{"compound": "α-cristobalite SiO₂(101) at a hydroxyl coverage of 4.9 nm⁻² (one OH per silanol Si)", "system": "reaction La-O-H* + AlMe3 → La-O-AlMe2* + CH4 (next cycle's ligand exchange; following O-H* + LaCp3 → O-La(C5H5)2* + CpH and then O-La(C5H5)2* + H2O → O-La(C5H5)(OH)* + CpH and then O-La(C5H5)(OH)* + H2O → O-La(OH)2* + CpH; the grafted La is bonded to two O and two OH of the surface), computational cell spanning 1.63 nm^2", "method": "rev-vdW-DF2//r²SCAN+rVV10", "remark": "not checked against measurements; the starting surface has a lower form", "adsorption energy E_ads of the reactant (negative = exothermic) [eV]": -1.77, "ΔE_rxn (separated reactants → separated products) [eV]": -1.82, "reaction energy from separated reactants to separated products at the most favorable site found [eV]": -1.98, "ΔE (separated reactants → adsorbed products, before desorption) [eV]": -1.91, "desorption energy of the gaseous byproduct [eV]": 0.09}
{"compound": "cubic indium phosphide", "space_group": "F4̄3m", "system": "P-on-In antisite adjacent to a Be substitutional on In, charge +1, atom: Be with 4 P at 2.19 to 2.49 Å, part of the defect", "method": "PBEsol ΔSCF on r²SCAN geometries", "remark": "such values missed their lab check, which had only other elements; one k-point can split like atoms by about 0.3 eV", "Be 1s core-level binding energy shift relative to substitutional Be on the In site in charge state -1 [eV]": 0.69}
{"compound": "chlorine-terminated Ge(111) surface", "system": "reaction GeH4(g) + Cl* → GeH3* + HCl(g) (exchange with a surface group; the two bonds swap partners) at a surface Ge atom, 1.25 nm² simulation cell", "method": "RPBE//r²SCAN+rVV10", "remark": "not checked against measurements", "E_ads before reaction (negative = bound) [eV]": 0.08, "ΔE_rxn from the separated reactants to the separated products [eV]": 0.16}
{"compound": "ferroelectric orthorhombic hafnium oxide", "system": "O self-interstitial adjacent to the O self-interstitial, charge +2, at a 3-fold site of O, C1 symmetry, local vibrational mode: the highest of 3, mainly a stretch of O-O", "method": "r²SCAN", "remark": "its lab check passed, but had no case like this", "Δω (¹⁶O → ¹⁸O), harmonic, at a nearby O plus the O with the shortest nearest-neighbor distance of the defect's 3 [cm^-1]": -29.7, "isotopic shift in harmonic frequency on substituting ¹⁸O for ¹⁶O at a site 1.46 Å from the defect's O [cm^-1]": -22.9}
{"compound": "clean Ni(111)", "system": "ordered monolayer of the phosphonic acid C10H6F17O3P (R-PO(OH)2 → RPO3H* + ½ H2, R = 1H,1H,2H,2H-perfluorodecyl)", "method": "rev-vdW-DF2", "remark": "not checked against measurements; a small difference, which magnifies errors", "ΔE_rxn per additional molecule for a coverage change from 2.40 to 2.75 nm⁻² (exothermic if negative) [eV]": -0.3, "ΔE_rxn per additional molecule for a coverage change from 2.75 to 3.21 nm⁻² (exothermic if negative) [eV]": -3.7}
{"compound": "TiSi₂O₆ with an amorphous structure", "system": "reaction Si-O + H2O → Si-OH + H-O of one molecule with one Si-O bond, post-reaction structure for a 1.61 Å scissile bond chosen as representative, where the attacked silicon had 4 O ligands and the leaving oxygen bound 2 Si at 134° to the bond", "method": "r²SCAN+rVV10", "remark": "a learned potential made the glass; other bonds change too; the attacked bond doesn't fully break", "Bader effective charge of the Si being attacked [e]": 3.24, "Bader effective charge of the departing O atom [e]": -1.53, "partial charge (Bader) on the molecule's O [e]": -1.41, "Bader charge on the transferred H atom [e]": 0.69}
{"compound": "hexagonal La2O3", "space_group": "P-3m1", "system": "Si on La's site next to Y on La's site, charge 0, spin 1/2, about Cs symmetry, nucleus: La with 7 O at 2.39 to 2.88 Å, 3.69 Å from the atom with the most spin, mean of 2 alike", "method": "PBEsol on HSE06 geometries", "remark": "this charge is never the stable one; the isotropic part lacks core polarization", "isotropic HFCC for lanthanum-139 [MHz]": 30.5, "lanthanum-139 axial hyperfine parameter b (with A∥ = a + 2b) [MHz]": 9.43}
{"compound": "bilayer of a-Al₂O₃ on top of a-In₃GaZn₂O₈", "system": "O atom (bonded to 1 H at 0.97 Å and 3 Al at 1.91 to 1.99 Å; bonded to the added H; 4.6 Å into the amorphous Al2O3 from the interface) at an O vacancy with added H and F (charge +2; 1.5 Å into the amorphous Al2O3 from the interface) in a stack", "method": "r²SCAN ΔSCF on HSE06 geometries", "remark": "atoms' shifts narrowly missed their lab check; one small model of the interface; includes a wider rearrangement of the stack", "O 1s binding energy shift relative to the average inside the defect-free amorphous Al₂O₃ [eV]": 2.42}
{"compound": "(0001) slab in vacuum with 6 cation layers cleaved from bulk wurtzite GaN (space group P6_3mc)", "system": "2×2 cell (35 Å²), adsorbed ion pairs at 2 per cell, Cl⁻ on the positive face, H⁺ on the negative face", "method": "PBEsol on r²SCAN+rVV10 geometries", "remark": "not checked against measurements; unsure, as the film's gap is nearly or fully closed in r2SCAN+rVV10; includes the effect of the field from its faces' net charge", "surface excess energy per unit area relative to the parent crystal and gaseous HCl at 0 K, averaged over both sides [J m⁻²]": 0.739, "energy with respect to bulk wurtzite (P63mc) and gas-phase HCl at 0 K [meV per cation]": 135.0, "formation energy per pair of surface charges from the clean film and HCl (negative when energetically favoured) [eV]": -5.143}
{"compound": "H/Ge(001)-(2×1), H-covered everywhere but the reaction site", "system": "reaction AsH2C(CH3)3(g) → AsHC(CH3)3* + H* (dissociative adsorption; AsHC(CH3)3 goes to the Ge atom and H to the Sn atom) at the two atoms of one dimer (bare Ge and bare Sn), 2.56 nm² simulation cell", "method": "transition-state theory on RPBE//r²SCAN+rVV10", "remark": "r2SCAN+rVV10 missed its lab check on barriers", "log10[k(300 °C)/s⁻¹], starting from the adsorbed state": 6.5, "log10[k(400 °C)/s⁻¹], starting from the adsorbed state": 7.4, "log10[k(500 °C)/s⁻¹], starting from the adsorbed state": 8.1}
{"compound": "rhombohedral lanthanum aluminate", "system": "Br substitutional on O", "method": "r²SCAN", "minimum Br–Al interatomic distance in charge state +1 [Å]": 2.27, "off-centre displacement of the Br atom at charge +1 [Å]": 0.15}
{"compound": "theta-Al2O3", "space_group": "C2/m", "system": "Si on Al's site next to interstitial H, charge +1, spin 1/2, on the Al site with 4 O at a mean 1.77 Å, about C1 symmetry, nucleus: O with 1 Si at 1.70 Å and 3 Al at 2.01 to 2.13 Å, 2.15 Å from the atom with the most spin", "method": "r²SCAN on HSE06 geometries", "remark": "this charge is never the stable one", "CQ(¹⁷O) [MHz]": -3.50, "Voronoi spin population of the atom [electrons]": 0.047}
{"compound": "Al(CH₃)/RuAl(110), Al/Ru-terminated surface", "system": "periodic surface cell of 1.01 square nanometres", "method": "rev-vdW-DF2", "remark": "lies above a mixture of thinner and denser layers in rev-vdW-DF2", "WF at 2.0 per nm² [eV]": 4.62, "mean atoms-in-molecules (Bader) net charge per adsorbate at 2.0 per square nanometre [e]": 1.07, "WF at 3.9 per nm² [eV]": 4.56, "mean atoms-in-molecules (Bader) net charge per adsorbate at 3.9 per square nanometre [e]": 1.09, "WF at 5.9 per nm² [eV]": 4.62, "mean atoms-in-molecules (Bader) net charge per adsorbate at 5.9 per square nanometre [e]": 1.05}
{"compound": "amorphous phase of In-Ga-Zn-O with 1:3:6 cation stoichiometry", "system": "Zn atom (neighbours O at 1.93, 1.93, 2.07 and 2.09 Å; nearest metal Zn at 2.71 Å; 3.06 Å from the defect) at interstitial H (charge +1; as a hydroxyl; nearest metals Zn at 2.5 Å, Ga at 2.7 Å, In at 2.8 Å, Zn at 3.0 Å and Zn at 3.1 Å)", "method": "HSE06 on r²SCAN geometries", "remark": "such values missed their lab check; a learned potential made the glass", "⁶⁷Zn quadrupolar coupling constant C_Q [MHz]": 36.5, "asymmetry parameter η of the electric field gradient tensor": 0.85}
{"compound": "w-aluminum nitride", "system": "O substitutional on N adjacent to a Li substitutional on Al, defect charge of -1", "method": "r²SCAN", "q_Bader(Al) averaged over 3 atoms 2.4 Å from the defect center [e]": 2.41, "q_Bader(N) averaged over 3 atoms 2.5 Å from the defect center [e]": -2.35, "q_Bader(Al) averaged over 2 atoms 3.3 Å from the defect center [e]": 2.40, "q_Bader(N) averaged over 2 atoms 3.6 Å from the defect center [e]": -2.40, "q_Bader(Al) averaged over 2 atoms 3.7 Å from the defect center [e]": 2.40, "q_Bader(N) averaged over 2 atoms 3.9 Å from the defect center [e]": -2.40}
{"compound": "amorphous phase of In-Ga-Zn-O with 1:2:1 cation stoichiometry", "system": "Ga atom (bonded to 4 O; 3.53 Å from the defect) at interstitial H (charge +1; as a hydroxyl; nearest metals Ga at 2.5 Å, In at 2.7 Å, In at 3.0 Å, Zn at 3.0 Å and Ga at 3.1 Å)", "method": "LAK on r²SCAN geometries", "remark": "such values missed their lab check; a learned potential made the glass", "NQCC C_Q for Ga-71 [MHz]": 8.4}
{"compound": "metathesis reaction AlH(CH₃)₂ + BBr₃ → AlH(CH₃)Br + BBr₂CH₃ in the gas phase", "method": "ωB97M-V//ωB97X-D3(BJ)", "Eckart tunnelling factor κ at 100 °C for the highest TS": 1, "Eckart tunnelling factor κ at 200 °C for the highest TS": 1, "Eckart tunnelling factor κ at 300 °C for the highest TS": 1, "Eckart tunnelling factor κ at 400 °C for the highest TS": 1}
{"compound": "substitutional As_Si near the interface of SiO₂ on a Si₃N₄ substrate", "system": "at a depth of 1.1 Å in amorphous SiO₂ from interface 2, with 1 N and 3 O nearest neighbors", "method": "HSE", "remark": "one site in one model; this method missed its lab check", "(0/-1) charge transition level above the a-SiO₂ VBM [eV]": 3.50, "E_CBM(a-SiO₂) − ε(0/-1) [eV]": 3.97}
{"compound": "Ru(CO)₅(ads) → Ru(CO)₄(ads) + CO(ads) on O-covered Ru(0001), initial O coverage 5.0 atoms nm⁻²", "system": "periodic surface cell of 1.59 square nanometres", "method": "RPBE//rev-vdW-DF2", "remark": "a ligand is bound by another atom than usual; an adsorbed state may be short-lived; the top lies below the separated reactants or products", "Ea from the adsorbed reactant [eV]": -0.05}
{"compound": "protolytic elimination of HBr from TaH₂Br₃ + H₂ to form TaH₃Br₂ in the gas phase", "method": "transition-state theory with Eckart tunneling on ωB97M-V//ωB97X-D3(BJ)", "remark": "this method missed its lab check on rates", "log10 of the per-collision reaction probability at 100 °C in the high-pressure limit": -21.1, "log10 of the per-collision reaction probability at 200 °C in the high-pressure limit": -17.2, "log10 of the per-collision reaction probability at 300 °C in the high-pressure limit": -14.6, "log10 of the per-collision reaction probability at 400 °C in the high-pressure limit": -12.8}
{"compound": "the aqueous cleavage of the Al-O bond of Al(OH)2(H2O)-OSi(OH)3 (a cluster model of a silicate of Al) by H3PO4", "system": "3 further explicit waters, etchant at 1 mol/L, a path on which the metal first binds the new group", "method": "ωB97M-V/C-PCM//B3LYP-D4", "remark": "this method missed its lab check; the change with temperature is unreliable; the metal has fewer neighbors than in many solids, so may react far more easily than its film; the metal may hold too few waters; ωB97M-V's barriers on metals are below measured ones; forms with a further bridge, which can be much lower, were left out", "lg(k/s⁻¹) per bond from Eyring theory at 80 °C and c(etchant) = 1 mol/L": 6.1, "lg(k/s⁻¹) per bond from Eyring theory at 160 °C and c(etchant) = 1 mol/L": 7.4}
{"compound": "ordered Hf₀.₅Zr₀.₅O₂", "space_group": "Pc", "system": "interstitial H adjacent to a Ta substitutional on Hf, net spin moment: 1 μB for charge -1, 0 μB for charge -2, metastable defect configuration for charge -2", "method": "r²SCAN", "remark": "such values missed their lab check", "Franck–Condon relaxation energy in charge state -1 after a vertical transition from charge state -2 [eV]": 1.17, "Huang–Rhys factor for lattice relaxation after the charge-state change -2 → -1, evaluated in charge state -1": 50, "effective phonon energy ħΩ in charge state -1, along the -1/-2 configuration coordinate [meV]": 19, "effective phonon energy ħΩ in charge state -2, along the -1/-2 configuration coordinate [meV]": 21}
{"compound": "niobium trialuminide", "space_group": "I4/mmm", "system": "He diffusing interstitially", "method": "PBEsol on rescaled r²SCAN geometries", "remark": "not checked against measurements; one hop wasn't confirmed by a DFT saddle, so a barrier may be higher", "energy barrier to diffusion parallel to the (001) plane uncorrected for zero-point vibrations [eV]": 0.93, "energy barrier to diffusion parallel to the (001) plane with zero-point vibrational energy from r2SCAN [eV]": 0.87}
{"compound": "a-InGaO (In:Ga = 1:1)", "system": "Ga atom (neighbours O at 1.82, 1.84 and 1.89 Å; H at 1.58 Å; nearest metal Ga at 2.98 Å; 1.58 Å from the defect) at an O vacancy holding two H (charge +2; as one H on metal and a hydroxyl; the missing O was bonded to 2 In and 1 Ga; nearest metals Ga at 1.8 Å, In at 2.3 Å, In at 2.9 Å, In at 3.7 Å and Ga at 3.7 Å)", "method": "HSE06 on r²SCAN geometries", "remark": "such values missed their lab check; a learned potential made the glass", "NQCC C_Q for Ga-71 [MHz]": -18.3, "asymmetry parameter η of the electric field gradient tensor": 0.78}